a free-standing (101) film of 6 cation layers cut from tetragonal (P42/nmc) ZrO2, indexed on a 3.6 × 3.6 × 5.2 Å cell, with 2 H2O taken up on each face, doped with 2 N for O and 1 O vacancy per 45 Å² cell, dopants in the outermost cation layer / r2SCAN+rVV10 (remark: not checked against measurements) / mean number of cations bound to NH2: 1.5 / mean bond length of NH2: 2.21 Å / mean Bader charge of NH2: -0.61 e / minimum distance between nitrogen atoms: 3.01 Å / nearest oxygen vacancy–nitrogen distance: 2.13 Å / mean bond-vector change far from the dopant atoms: 0.02 Å